First-principles data

We ran rev-vdW-DF2 on the reaction Al(N(CH3)3)* → Al* + N(CH3)3* on Rh(111) precovered with 9.9 AlCl per nm² (supercell area of 1.01 nm²) (remark: this method puts whole depositions too far uphill; the surface itself rearranges; the layer rearranges into a higher form than its reference, and a lower one may exist; an adsorbed state may be short-lived) and found that its reaction energy (each species adsorbed separately) is -0.50 eV. When the reaction Ru(EtCp)(dmpd)* + H* → Ru(dmpd)* + EtCpH* on Ru(10-11) (EtCpH: 1-ethylcyclopentadiene, dmpd: 2,4-dimethylpentadienyl) is calculated with optB88-vdW//rev-vdW-DF2 (remark: this method puts whole depositions too far uphill), the reaction energy (each species adsorbed separately) is -2.68 eV. We ran rev-vdW-DF2 on CHCHCHCHCCH2C(ads) → CHCCHCHCCH2C(ads) + H(ads) on the Ir(100) surface (remark: not checked against measurements) and found that its reaction energy (each species adsorbed separately) is -0.67 eV. We ran rev-vdW-DF2//r2SCAN+rVV10 on the reaction NH2* → NH* + H* (decomposition of an adsorbed fragment; the group's H moves to a surface Ge atom that is three or more bonds from its site, and its N atom bonds to a surface Ge atom that is bonded to its site) at the two atoms of one dimer (Ge-NH2 and Ge-H) on otherwise unpassivated Ge(001)-(2×1) (2.56 nm² supercell) (remark: not checked against measurements) and found that its reaction energy is 0.65 eV and its reaction energy (to the product, at the best site found) is 0.53 eV.